DFT results

MnBa2P2O8 [C2/m], under biaxial strain of +1.6% in the (001) plane; PBEsol+DMFT; largest lasting moment of a d shell in the paramagnet: 4.859 μB; largest instantaneous moment of a d shell: 4.873 μB